Q: What does r2SCAN meta-GGA give for TaVGe in P-62m?
A: The per-atom electron population of the occupied Ta(5d) states is 4.1, the DOS-weighted average of E − E<sub>F</sub> over occupied Ta 5d states is -2.68 eV, the per-atom electron population of the occupied V(3d) states is 4.0, the DOS-weighted average of E − E<sub>F</sub> over occupied V 3d states is -1.88 eV, the per-atom electron population of the occupied Ge(4s) states is 1.3 and the DOS-weighted average of E − E<sub>F</sub> over occupied Ge 4s states is -10.07 eV.

Task: estimate the r2SCAN meta-GGA result for Y2AgSi3 in Imm2.
Answer: per-atom electron population of the occupied Y(4d) states 2.2, DOS-weighted average of E − E<sub>F</sub> over occupied Y 4d states -2.49 eV, per-atom electron population of the occupied Ag(4d) states 9.7, DOS-weighted average of E − E<sub>F</sub> over occupied Ag 4d states -6.05 eV, per-atom electron population of the occupied Si(3p) states 3.1 and DOS-weighted average of E − E<sub>F</sub> over occupied Si 3p states -3.69 eV

Task: estimate the r2SCAN meta-GGA result for LaSc3Co in Pm-3m.
Answer: per-atom electron population of the occupied Co(3d) states 8.0 and DOS-weighted average of E − E<sub>F</sub> over occupied Co 3d states -2.03 eV

Q: What does r²SCAN+rVV10 give for La4As3S in Cmmm?
A: The per-atom electron population of the occupied La(5d) states is 1.9, the per-atom electron population of the occupied La(4f) states is 0.2, the DOS-weighted average of E − E<sub>F</sub> over occupied La 4f states is -2.17 eV, the per-atom electron population of the occupied As(4s) states is 1.5, the DOS-weighted average of E − E<sub>F</sub> over occupied As 4s states is -10.33 eV and the per-atom electron population of the occupied As(4p) states is 3.8.

Q: What does r²SCAN+rVV10 give for ZnLa<sub>3</sub>N in R-3c?
A: The per-atom electron population of the occupied N(2p) states is 3.9 and the DOS-weighted average of E − E<sub>F</sub> over occupied N 2p states is -3.11 eV.

Task: estimate the r²SCAN+rVV10 result for Bi<sub>2</sub>MgCaRa in Cmc2<sub>1</sub>.
Answer: per-atom electron population of the occupied Bi(6s) states 1.8, barycentre of the filled part of the Bi 6s band referenced to the valence band edge E<sub>v</sub> -10.33 eV, per-atom electron population of the occupied Bi(6p) states 4.9 and barycentre of the filled part of the Bi 6p band referenced to the valence band edge E<sub>v</sub> -1.80 eV

Q: What does r²SCAN+rVV10 give for PtTe<sub>2</sub>F in C2/m?
A: The per-atom electron population of the occupied F(2p) states is 5.5 and the barycentre of the filled part of the F 2p band referenced to the valence band edge E<sub>v</sub> is -5.29 eV.

Task: estimate the r²SCAN+U result for V<sub>2</sub>PuHgO<sub>8</sub> in C2/m.
Answer: per-atom electron population of the occupied V(3d) states 2.9, barycentre of the filled part of the V 3d band referenced to the valence band edge E<sub>v</sub> -3.59 eV, per-atom electron population of the occupied O(2p) states 4.8 and barycentre of the filled part of the O 2p band referenced to the valence band edge E<sub>v</sub> -2.63 eV

Q: What does r²SCAN+rVV10 give for LaK<sub>2</sub>RbCl<sub>6</sub> in R3?
A: The per-atom electron population of the occupied Rb(4p) states is 6.0, the barycentre of the filled part of the Rb 4p band referenced to the valence band edge E<sub>v</sub> is -7.99 eV, the per-atom electron population of the occupied K(3p) states is 6.0, the barycentre of the filled part of the K 3p band referenced to the valence band edge E<sub>v</sub> is -10.76 eV, the per-atom electron population of the occupied La(5d) states is 1.5 and the per-atom electron population of the occupied La(4f) states is 0.2.

Q: What does r2SCAN meta-GGA give for Ni<sub>2</sub>SbTe<sub>3</sub> in C2/m?
A: The per-atom electron population of the occupied Te(5s) states is 1.9, the DOS-weighted average of E − E<sub>F</sub> over occupied Te 5s states is -11.87 eV, the per-atom electron population of the occupied Te(5p) states is 4.2 and the DOS-weighted average of E − E<sub>F</sub> over occupied Te 5p states is -3.68 eV.

Q: What does r2SCAN meta-GGA give for omega-phase Al<sub>7</sub>Cu<sub>2</sub>Fe?
A: The per-atom electron population of the occupied Fe(3d) states is 7.3, the DOS-weighted average of E − E<sub>F</sub> over occupied Fe 3d states is -1.79 eV, the per-atom electron population of the occupied Cu(3d) states is 9.7, the DOS-weighted average of E − E<sub>F</sub> over occupied Cu 3d states is -4.29 eV, the per-atom electron population of the occupied Al(3p) states is 2.2 and the DOS-weighted average of E − E<sub>F</sub> over occupied Al 3p states is -4.18 eV.

Q: What does r2SCAN meta-GGA give for Pt<sub>3</sub>Rh<sub>4</sub>Mo in I4/mmm?
A: The per-atom electron population of the occupied Mo(4d) states is 5.0, the DOS-weighted average of E − E<sub>F</sub> over occupied Mo 4d states is -3.67 eV, the per-atom electron population of the occupied Rh(4d) states is 8.2, the DOS-weighted average of E − E<sub>F</sub> over occupied Rh 4d states is -3.05 eV, the per-atom electron population of the occupied Pt(5d) states is 8.8 and the DOS-weighted average of E − E<sub>F</sub> over occupied Pt 5d states is -3.96 eV.